Calculated properties

[HSE12] Hf4MnZn5Zr2 (Cm) (remark: doubtful: it includes the strain energy of another functional's geometry): mixing enthalpy with respect to Immm Zr6MnZn5 and Immm Hf6MnZn5 = 0.193 meV per atom